DFT results

transition-state theory on ωB97M-V//r2SCAN+rVV10 run on hydroxylated m-ZrO2(-111) with 4.5 bridging OH/nm², reaction O-H* + HfCp2Cl2 → O-Hf(C5H5)Cl2* + CpH (HfCp2Cl2 = dichlorobis(cyclopentadienyl)hafnium), 1.33 nm² slab cell, gas phase at 10 Pa (remark: r2SCAN+rVV10 missed its lab check on sticking probabilities; a higher saddle may lie on the way; a lower path may exist; includes a rearrangement of the surface; other bonds change too) finished: Arrhenius activation energy of the reaction from the adsorbed state (250 °C) = 1.26 eV, log10 of the rate constant of the reaction from the adsorbed state in s⁻¹ (250 °C) = 1.5
transition-state theory on r2SCAN+rVV10 run on clean (110) facet of W, reaction HfCl4 → HfCl4* (between the inhibitors) at a full inhibitor layer of (dimethylamino)trimethylsilane (bound by SiMe3(NMe2) → SiC5H14N* + ½ H2; 2.0 per nm²), 1.48 nm² slab cell, gas phase at 10 Pa (remark: not checked against measurements; from a constrained structure, not a true saddle; the inhibitors move aside, over an unknown barrier; the top may be a constrained point on the way into the layer; with estimated vibrations) finished: Arrhenius activation energy of the reaction from the adsorbed state (250 °C) = 0.23 eV, log10 of the prefactor of the reaction from the adsorbed state in s⁻¹ (250 °C) = 11.6
transition-state theory on rev-vdW-DF2//r2SCAN+rVV10 run on amorphous SiO2 with 4.1 OH per nm², reaction O-H* + Ta(NtBu)(NMe2)3 → O-Ta(NtBu)(NMe2)2* + HNMe2 (Ta(NtBu)(NMe2)3 = (tert-butylimido)tris(dimethylamido)tantalum) at a full inhibitor layer of (dimethylamino)trimethylsilane (bound by SiMe3(NMe2) + H* → SiC3H9* + C2H7N; 2.8 per nm²), 1.45 nm² cell, gas at 10 Pa (remark: not checked against measurements; from a constrained structure, not a true saddle; one patch of a glass that a learned potential made; the slab has a lower form; with estimated vibrations) finished: Arrhenius activation energy of the reaction from the adsorbed state (250 °C) = 2.23 eV, log10 of the rate constant of the reaction from the adsorbed state in s⁻¹ (250 °C) = -9.7, log10 of the reverse rate constant in s⁻¹ (250 °C) = 6.7, log10 of the reaction probability per collision (250 °C) = -24.9
transition-state theory on rev-vdW-DF2//r2SCAN+rVV10 run on clean TiN(100), reaction [C11H19O2]* + Mo(CO)6 → [C11H19O2]Mo(CO)5* + CO at a full inhibitor layer of 2,2,6,6-tetramethyl-3,5-heptanedione (enol) (bound by Hthd → C11H19O2* + ½ H2; 1.7 per nm²), less one molecule per cell,, 1.78 nm² slab cell, gas phase at 10 Pa (remark: not checked against measurements; a lower path may exist; from a constrained structure, not a true saddle; its electronic state is in doubt; with estimated vibrations) finished: Arrhenius activation energy of the reaction from the adsorbed state (250 °C) = 3.87 eV, log10 of the rate constant of the reaction from the adsorbed state in s⁻¹ (250 °C) = -24.2, log10 of the reaction probability per collision (250 °C) = -32.8
transition-state theory on optB88-vdW//r2SCAN+rVV10 run on bare C54-TiSi2(001) slab, reaction Hf(NMe2)4 → C8H23HfN4* + H* (by C-H scission; Hf(NMe2)4 = tetrakis(dimethylamido)hafnium) at a full inhibitor layer of butanal (bound by butanal → C4H7O* + H*; 3.8 per nm²), 1.57 nm² slab cell, gas phase at 10 Pa (remark: not checked against measurements; an unconfirmed saddle; the inhibitors move aside, over an unknown barrier; the slab has a lower form; with estimated vibrations) finished: Arrhenius activation energy of the reaction from the adsorbed state (250 °C) = 0.88 eV, log10 of the rate constant of the reaction from the adsorbed state in s⁻¹ (250 °C) = -0.5, log10 of the reaction probability per collision (250 °C) = -8.6
transition-state theory on optB88-vdW//r2SCAN+rVV10 run on clean (0001) facet of Co, reaction Hf(NMe2)4 → C8H23HfN4* + H* (by C-H scission; Hf(NMe2)4 = tetrakis(dimethylamido)hafnium) at a full inhibitor layer of butanal (bound by butanal → C4H7O* + ½ H2; 6.1 per nm²), 1.47 nm² slab cell, gas phase at 10 Pa (remark: not checked against measurements; a structure isn't fully relaxed; from a constrained structure, not a true saddle; the inhibitors move aside, over an unknown barrier; with estimated vibrations) finished: Arrhenius activation energy of the reaction from the adsorbed state (250 °C) = 5.26 eV, log10 of the rate constant of the reaction from the adsorbed state in s⁻¹ (250 °C) = -40.8, log10 of the reaction probability per collision (250 °C) = -53.5
transition-state theory on r2SCAN+rVV10 run on m-HfO2(-111) with surface hydroxyls present as bridging OH (2.3 nm⁻²) and terminal OH (2.3 nm⁻²), reaction Ru(tmm)(CO)3 → RuC7H6O3* (in which the surface's O-H bond parts; Ru(tmm)(CO)3 = tricarbonyl(trimethylenemethane)ruthenium), 1.31 nm² slab cell, gas phase at 10 Pa (remark: this method missed its lab check on sticking probabilities) finished: Arrhenius activation energy of the reaction from the adsorbed state (250 °C) = 0.62 eV, log10 of the prefactor of the reaction from the adsorbed state in s⁻¹ (250 °C) = 11.7, log10 of the rate constant of the reaction from the adsorbed state in s⁻¹ (250 °C) = 5.6, log10 of the reverse rate constant in s⁻¹ (250 °C) = 6.0, log10 of the forward rate per site in s⁻¹, ignoring the reverse reaction (250 °C) = 0.2
transition-state theory on r2SCAN+rVV10 run on clean (111) facet of Cu, reaction [C4H9S]* + Ru(PhEt)(Et-chd) → [C4H9S]Ru(PhEt)* + Et-chd (Ru(PhEt)(Et-chd) = (1-ethyl-1,4-cyclohexadiene)(ethylbenzene)ruthenium) at a full inhibitor layer of butanethiol (bound by BuSH → C4H9S* + ½ H2; 6.1 per nm²), less one molecule per cell,, 1.48 nm² slab cell, gas phase at 10 Pa (remark: not checked against measurements; from a constrained structure, not a true saddle; its electronic state is in doubt; with estimated vibrations) finished: Arrhenius activation energy of the reaction from the adsorbed state (250 °C) = 3.84 eV, log10 of the prefactor of the reaction from the adsorbed state in s⁻¹ (250 °C) = 15.9, log10 of the rate constant of the reaction from the adsorbed state in s⁻¹ (250 °C) = -21.1, log10 of the reaction probability per collision (250 °C) = -34.8
transition-state theory on optB88-vdW//r2SCAN+rVV10 run on model Ru native oxide: disordered RuO2 overlayer on Ru(0001), 3.8 OH per nm², reaction [C4H9O3P]H* + Ru(EtCp)2 → [C4H9O3P]Ru(EtCp)* + EtCpH (Ru(EtCp)2 = bis(ethylcyclopentadienyl)ruthenium) at a full inhibitor layer of butylphosphonic acid (bound by BuPO3H2 + OH* → PC4H10O3* + H2O; 3.8 per nm²), less one molecule per cell,, 1.57 nm² slab cell, gas phase at 10 Pa (remark: not checked against measurements; from a constrained structure, not a true saddle; its electronic state is in doubt; one patch of a glass that a learned potential made; the reference layer relaxed to a lower form; with estimated vibrations) finished: Arrhenius activation energy of the reaction from the adsorbed state (250 °C) = 2.12 eV, log10 of the rate constant of the reaction from the adsorbed state in s⁻¹ (250 °C) = -6.9, log10 of the reverse rate constant in s⁻¹ (250 °C) = 3.7, log10 of the reaction probability per collision (250 °C) = -14.2
transition-state theory on optB88-vdW//r2SCAN+rVV10 run on non-crystalline TiO2 (OH coverage 4.1 nm⁻²) carrying the O-Ru(dmpd)* fragment of O-H* + Ru(dmpd)2 → O-Ru(dmpd)* + Hdmpd, reaction Ru(dmpd)* + H2 → RuH(dmpd)* + H* (with that H on an atom that held the fragment), 1.46 nm² slab cell, gas phase at 10 Pa (remark: not checked against measurements; one patch of a glass that a learned potential made; the precursor's own reaction is doubtful) finished: Arrhenius activation energy of the reaction from the adsorbed state (250 °C) = 0.54 eV, log10 of the rate constant of the reaction from the adsorbed state in s⁻¹ (250 °C) = 7.5, log10 of the reverse rate constant in s⁻¹ (250 °C) = 7.0, log10 of the forward rate per site in s⁻¹, ignoring the reverse reaction (250 °C) = 0.1
transition-state theory on HSE06-D3(BJ)//r2SCAN+rVV10 run on hexagonal La2O3(0001) surface with a hydroxyl density of 10.0 OH/nm², reaction O-H* + HfCl4 → O-HfCl3* + HCl at a full inhibitor layer of butanethiol (bound by BuSH + OH* → C4H9S* + H2O; 5.8 per nm²), less one molecule per cell,, 1.20 nm² slab cell, gas phase at 10 Pa (remark: not checked against measurements; from a constrained structure, not a true saddle; the slab has a lower form; the surface has many forms, and lower ones may exist; the true top may be higher; with estimated vibrations) finished: Arrhenius activation energy of the reaction from the adsorbed state (250 °C) = 0.26 eV, log10 of the rate constant of the reaction from the adsorbed state in s⁻¹ (250 °C) = 9.7, log10 of the reaction probability per collision (250 °C) = -1.5
transition-state theory on rev-vdW-DF2//r2SCAN+rVV10 run on bare Mo(110), reaction [C6H5N]H* + Ta(NtBu)(NMe2)3 → [C6H5N]Ta(NtBu)(NMe2)2* + HNMe2 (Ta(NtBu)(NMe2)3 = (tert-butylimido)tris(dimethylamido)tantalum) at a full inhibitor layer of aniline (bound by aniline → C6H6N* + ½ H2; 2.6 per nm²), 1.54 nm² cell, gas at 10 Pa (remark: not checked against measurements; with estimated vibrations) finished: Arrhenius activation energy of the reaction from the adsorbed state (250 °C) = 1.41 eV, log10 of the rate constant of the reaction from the adsorbed state in s⁻¹ (250 °C) = -3.9, log10 of the reverse rate constant in s⁻¹ (250 °C) = 5.1, log10 of the reaction probability per collision (250 °C) = -16.9
transition-state theory on rev-vdW-DF2//r2SCAN+rVV10 run on Cu2O(100) with 5.6 bridging OH per nm² (a model of copper's native oxide), carrying the product of O-H* + MoO2(acac)2 → O-MoO2(acac)* + Hacac, reaction MoO2(acac)* + H2 → MoHO2* + Hacac, 1.43 nm² slab cell, gas phase at 10 Pa (remark: not checked against measurements; the precursor's own reaction is doubtful) finished: Arrhenius activation energy of the reaction from the adsorbed state (250 °C) = 1.14 eV, log10 of the rate constant of the reaction from the adsorbed state in s⁻¹ (250 °C) = 0.1, log10 of the reverse rate constant in s⁻¹ (250 °C) = 9.6, Arrhenius activation energy of desorption of the gaseous product (250 °C) = 0.59 eV, log10 of the rate constant of desorption of the gaseous product in s⁻¹ (250 °C) = 12.5, log10 of the reaction probability per collision (250 °C) = -13.1
transition-state theory on r2SCAN+rVV10 run on hydroxylated wz-ZnO(0001) slab with a bridging OH surface density of 5.6 nm⁻², reaction MoO2Cl2 → MoO2Cl* + Cl* at a full inhibitor layer of (dimethylamino)trimethylsilane (bound by SiMe3(NMe2) + H* → SiC3H9* + C2H7N; 2.8 per nm²), less one molecule per cell,, 1.44 nm² slab cell, gas phase at 10 Pa (remark: not checked against measurements; the polar slab has an unscreened field; with estimated vibrations) finished: Arrhenius activation energy of the reaction from the adsorbed state (400 °C) = 0.47 eV, log10 of the prefactor of the reaction from the adsorbed state in s⁻¹ (400 °C) = 13.2, log10 of the rate constant of the reaction from the adsorbed state in s⁻¹ (400 °C) = 9.7, log10 of the reverse rate constant in s⁻¹ (400 °C) = 7.4, log10 of the forward rate per site in s⁻¹, ignoring the reverse reaction (400 °C) = 4.2
transition-state theory on optB88-vdW//r2SCAN+rVV10 run on amorphous MoO3 with 4.1 OH per nm² (a model of molybdenum's native oxide), carrying the product of MoOCl4 → MoOCl3* + Cl*, reaction MoOCl3* + H2 → MoHOCl2* + HCl, 1.46 nm² slab cell, gas phase at 10 Pa (remark: not checked against measurements; a higher saddle may lie on the way; a lower path may exist; one patch of a glass that a learned potential made; the precursor's own reaction is doubtful) finished: Arrhenius activation energy of the reaction from the adsorbed state (250 °C) = 1.42 eV, log10 of the rate constant of the reaction from the adsorbed state in s⁻¹ (250 °C) = -5.0, log10 of the reverse rate constant in s⁻¹ (250 °C) = 9.4, log10 of the reaction probability per collision (250 °C) = -16.8
transition-state theory on rev-vdW-DF2//r2SCAN+rVV10 run on amorphous Si3N4 film surface with NH2 and NH site densities of 4.3 and 4.3 nm⁻², respectively, reaction Ru(tmm)(CO)3 → Ru(tmm)(CO)2* + CO (Ru(tmm)(CO)3 = tricarbonyl(trimethylenemethane)ruthenium) at a full inhibitor layer of pinacolborane (bound by HBpin + H* → BC6H12O2* + H2; 1.7 per nm²), less one molecule per cell,, 1.16 nm² slab cell, gas phase at 10 Pa (remark: not checked against measurements; an unconfirmed saddle; its edge-sharing tetrahedra may be unusually reactive; one patch of a glass that a learned potential made; the slab has a lower form; with estimated vibrations) finished: Arrhenius activation energy of the reaction from the adsorbed state (250 °C) = 1.61 eV, log10 of the rate constant of the reaction from the adsorbed state in s⁻¹ (250 °C) = -1.9, log10 of the reverse rate constant in s⁻¹ (250 °C) = 4.6, log10 of the reaction probability per collision (250 °C) = -14.2
transition-state theory on HSE06-D3(BJ)//r2SCAN+rVV10 run on (0001) surface of wurtzite CoO bearing 5.7 bridging OH groups per square nanometre, representing cobalt native oxide, reaction O-H* + MoO2Cl2 → O-MoO2Cl* + HCl at a full inhibitor layer of aniline (bound by aniline + OH* → C6H6N* + H2O; 3.6 per nm²), 1.40 nm² slab cell, gas phase at 10 Pa (remark: not checked against measurements; with estimated vibrations) finished: Arrhenius activation energy of the reaction from the adsorbed state (400 °C) = 0.76 eV, log10 of the rate constant of the reaction from the adsorbed state in s⁻¹ (400 °C) = 7.5, log10 of the reverse rate constant in s⁻¹ (400 °C) = 9.0, Arrhenius activation energy of desorption of the gaseous product (400 °C) = 0.41 eV, log10 of the rate constant of desorption of the gaseous product in s⁻¹ (400 °C) = 12.6, log10 of the reaction probability per collision (400 °C) = 0.0
transition-state theory on r2SCAN+rVV10 run on AlN(0001), with NH2 on three in four of the top Al atoms and NH3 on the rest, carrying the product of Ru(chd)(CO)3 → Ru(chd)(CO)2* + CO, reaction Ru(chd)(CO)2* + H2 → Ru(chd)(CO)2(H2) (which leaves the surface), 1.00 nm² cell, gas at 10 Pa (remark: not checked against measurements; a barrierless path may exist; the polar slab has an unscreened field; the surface rearranged as it relaxed) finished: Arrhenius activation energy of the reaction from the adsorbed state (250 °C) = 0.51 eV, log10 of the prefactor of the reaction from the adsorbed state in s⁻¹ (250 °C) = 15.4, log10 of the rate constant of the reaction from the adsorbed state in s⁻¹ (250 °C) = 10.5, log10 of the reverse rate constant in s⁻¹ (250 °C) = 11.5, log10 of the reaction probability per collision (250 °C) = -2.3
transition-state theory on r2SCAN+rVV10 run on (2×2)-O/Ru(0001) with 1/4 ML of O at hcp sites, reaction O-[C3H9Si]* + Hf(NMe2)4 → O-Hf(NMe2)3* + [C3H9Si]NMe2 (Hf(NMe2)4 = tetrakis(dimethylamido)hafnium) at a full inhibitor layer of (dimethylamino)trimethylsilane (bound by SiMe3(NMe2) → SiC3H9* + C2H6N*; 1.1 per nm²), 1.76 nm² slab cell, gas phase at 10 Pa (remark: not checked against measurements; a higher saddle may lie on the way; an unconfirmed saddle; with estimated vibrations) finished: Arrhenius activation energy of the reaction from the adsorbed state (250 °C) = 0.37 eV, log10 of the prefactor of the reaction from the adsorbed state in s⁻¹ (250 °C) = 9.7, log10 of the rate constant of the reaction from the adsorbed state in s⁻¹ (250 °C) = 6.1, log10 of the reverse rate constant in s⁻¹ (250 °C) = -2.5, log10 of the reaction probability per collision (250 °C) = -4.2
transition-state theory on r2SCAN+rVV10 run on bare NiAl(110), reaction Ru(EtCp)2 → C14H17Ru* + H* (by C-H scission; Ru(EtCp)2 = bis(ethylcyclopentadienyl)ruthenium) at a full inhibitor layer of aniline (bound by aniline → C6H6N* + ½ H2; 4.3 per nm²), less one molecule per cell,, 0.92 nm² cell, gas at 10 Pa (remark: not checked against measurements; crowded by its periodic images; with estimated vibrations) finished: Arrhenius activation energy of the reaction from the adsorbed state (250 °C) = 1.84 eV, log10 of the prefactor of the reaction from the adsorbed state in s⁻¹ (250 °C) = 14.0, log10 of the rate constant of the reaction from the adsorbed state in s⁻¹ (250 °C) = -3.7